SrMgCu₂Si₂ in P3̄m1, Hᵢ (q = 0) defect, calculated in a cell of 24 atoms
functional: HSE06
density of states within about 0.4 eV of the Fermi level: 0.302 states/eV per atom

gray antimony (Sb), Ni_Sb defect, substituted fraction x = 1/32
functional: r²SCAN
density of states within about 0.4 eV of the Fermi level: 0.311 states/eV per atom

Zr2Sn in Pnma, neutral Zr interstitial, 24-atom cell
functional: PBEsol
density of states within about 0.4 eV of the Fermi level: 0.819 states/eV per atom

Nb₂Co₃Cu in R3̄m, Cu_Nb (q = 0) defect, calculated in a cell of 24 atoms
functional: PBEsol
density of states within about 0.4 eV of the Fermi level: 1.319 states/eV per atom
spin polarisation near the Fermi level: -2.45 %
net spin moment of the cell: 1.066 μB
largest spin moment on one atom: 0.415 μB